{"formula": "Re1 Se1 Te1", "sg": "F-43m", "case": "(001) facet, 15.3 Å film", "xc": "HSE03+SOC", "calculated energy band gap [eV]": 0.0}